1. monoclinic BiSbTe3 in P2/m, Pt incorporated on the Bi sublattice, ordered structure, atoms exchanged with the bulk elements: HSE06 (remark: an unsure finite-size correction; a hybrid suits this metal reservoir poorly; not checked against measurements) defect formation energy at mid-gap 0.39 eV, energetically most favorable charge state, Fermi level halfway between VBM and CBM 1 e, formation energy E_f of the defect with charge +1 for a Fermi level at the top of the valence band 0.07 eV, formation energy E_f of the defect with charge -1 for a Fermi level at the top of the valence band 0.80 eV
2. cubic InAl3As4 in P-43m, Sc incorporated on the Al sublattice, ordered structure, atoms exchanged with the bulk elements: rev-vdW-DF2 with HSE06 band edges (remark: not checked against measurements) defect formation energy at mid-gap -0.32 eV, energetically most favorable charge state, Fermi level halfway between VBM and CBM 0.00 e
3. monoclinic YAl3N4 in Cm, Ce incorporated on the Y sublattice, ordered structure, atoms exchanged with the bulk elements: HSE06 (remark: a hybrid suits this metal reservoir poorly; not checked against measurements) defect formation energy at mid-gap 0.20 eV, energetically most favorable charge state, Fermi level halfway between VBM and CBM 1 e, formation energy E_f of the defect with charge +1 for a Fermi level at the top of the valence band -1.66 eV, formation energy E_f of the defect with charge 0 for a Fermi level at the top of the valence band 0.61 eV
4. cubic Ga3AlP4 in P-43m, Rh incorporated on the Al sublattice, ordered structure, atoms exchanged with the bulk elements: r2SCAN with HSE06 band edges (remark: not checked against measurements) defect formation energy at mid-gap 2.22 eV, energetically most favorable charge state, Fermi level halfway between VBM and CBM -1 e
5. CaF2 in Fm-3m, Rh on Ca's site, with the pure elements as reservoirs: HSE06 (remark: a hybrid suits this metal reservoir poorly; not checked against measurements) defect formation energy at mid-gap 7.90 eV, energetically most favorable charge state, Fermi level halfway between VBM and CBM 0.00 e, formation energy E_f of the defect with charge +3 for a Fermi level at the top of the valence band 1.83 eV, formation energy E_f of the defect with charge +2 for a Fermi level at the top of the valence band 2.57 eV, formation energy E_f of the defect with charge +1 for a Fermi level at the top of the valence band 4.45 eV, formation energy E_f of the defect with charge 0 for a Fermi level at the top of the valence band 7.90 eV
6. cubic MgZn7Se8 in F-43m, F interstitial, ordered structure, atoms exchanged with the bulk elements: rev-vdW-DF2 with HSE06 band edges (remark: a lower state may be missing; not checked against measurements) defect formation energy at mid-gap -2.39 eV, energetically most favorable charge state, Fermi level halfway between VBM and CBM -1 e
7. zircon (ZrSiO4), Ag interstitial, chemical potentials referenced to the elemental phases: HSE06 (remark: a lower state may be missing; not checked against measurements) defect formation energy at mid-gap 4.97 eV, energetically most favorable charge state, Fermi level halfway between VBM and CBM 1 e, formation energy E_f of the defect with charge +3 for a Fermi level at the top of the valence band 0.24 eV, formation energy E_f of the defect with charge +2 for a Fermi level at the top of the valence band 0.47 eV, formation energy E_f of the defect with charge +1 for a Fermi level at the top of the valence band 1.74 eV, formation energy E_f of the defect with charge -1 for a Fermi level at the top of the valence band 12.38 eV
8. YAG (yttrium aluminium garnet) in Ia-3d, Cd incorporated on the Al sublattice, Wyckoff 16a site with 6 O neighbours, mean distance 1.92 Å, chemical potentials set to the elemental phases: rev-vdW-DF2 with HSE06 band edges (remark: not converged with the cell's size; not checked against measurements) defect formation energy at mid-gap 6.41 eV, energetically most favorable charge state, Fermi level halfway between VBM and CBM -1 e
9. rhombohedral barium metatitanate, Zn incorporated on the Ba sublattice, chemical potentials referenced to the elemental phases: HSE06 (remark: not checked against measurements) defect formation energy at mid-gap 5.14 eV, energetically most favorable charge state, Fermi level halfway between VBM and CBM 0.00 e, formation energy E_f of the defect with charge +4 for a Fermi level at the top of the valence band 2.12 eV, formation energy E_f of the defect with charge +3 for a Fermi level at the top of the valence band 2.50 eV, formation energy E_f of the defect with charge +2 for a Fermi level at the top of the valence band 3.16 eV, formation energy E_f of the defect with charge 0 for a Fermi level at the top of the valence band 5.14 eV
10. tetragonal GaAlSb2 in P-4m2, Y incorporated on the Ga sublattice, ordered structure, atoms exchanged with the bulk elements: HSE06 (remark: a hybrid suits this metal reservoir poorly; not checked against measurements) defect formation energy at mid-gap -0.15 eV, energetically most favorable charge state, Fermi level halfway between VBM and CBM 0.00 e, formation energy E_f of the defect with charge 0 for a Fermi level at the top of the valence band -0.15 eV
11. MgZnO2 in Pmc21, Re on Zn's site, an ordered alloy, with the pure elements as reservoirs: HSE06 (remark: a hybrid suits this metal reservoir poorly; not checked against measurements) defect formation energy at mid-gap 2.47 eV, energetically most favorable charge state, Fermi level halfway between VBM and CBM 3 e, formation energy E_f of the defect with charge +4 for a Fermi level at the top of the valence band -3.40 eV, formation energy E_f of the defect with charge +3 for a Fermi level at the top of the valence band -3.33 eV, formation energy E_f of the defect with charge +2 for a Fermi level at the top of the valence band -1.19 eV, formation energy E_f of the defect with charge +1 for a Fermi level at the top of the valence band 2.04 eV
12. cubic Al8SbAs7 in F-43m, Se incorporated on the Sb sublattice, ordered structure, atoms exchanged with the bulk elements: HSE06 (remark: not checked against measurements) defect formation energy at mid-gap -1.41 eV, energetically most favorable charge state, Fermi level halfway between VBM and CBM 1 e, formation energy E_f of the defect with charge +1 for a Fermi level at the top of the valence band -2.24 eV